Computed values

crystal & symmetry & method & calculated energy gap [eV] \\
\hline
orthorhombic AlCdGaSc & Pmmm & AM05 & 0.00 \\